Simulation summary

Formula & Space group & System & Functional & Remark & Net spin moment of the cell [μB] & Largest spin moment on one atom [μB] \\
\hline
CaTe3O8 & C2/c & P substituting for O (site 2 of 4), 1 in 16 & MGGAC & - & 1.002 & 0.343 \\
LiNbO3-type ZnTiO3 & R3c & Ir substitutional on Zn (Ir_Zn), site fraction 1/8 & GGA-PBEsol & - & 0.917 & 0.101 \\
Bi2STeI2 & - & neutral Bi vacancy (next to 3 I, 2 S and 1 Te) in a sheet, 36-atom cell & AM05 & - & 1 & 0.497 \\
RbKAu2S2 & Amm2 & P substituting for S (6-fold site), 1 in 8 & LDA & - & 0.999 & 0.222 \\
AcGaF6 & R-3m & neutral O in an interstitial position (O_i), periodic cell with 24 atoms & r²SCAN & - & 2 & 1.566 \\
Cd3Hg2S4Te & Imm2 & neutral Te-on-Hg antisite (Te_Hg) (next to 4 S), periodic cell with 30 atoms & GGA-PBEsol & - & 1.996 & 0.610 \\
MgNi2IrO6 & R3 & Pt substituting for Ni (site 1 of 2), 1 in 8 & r²SCAN+rVV10 & - & 11.98 & 1.415 \\
Mg2InCr3S8 & R-3m & Fe substitutional on Mg (Fe_Mg), site fraction 1/4 & GGA-PBEsol & not the ground state & 22 & 3.115 \\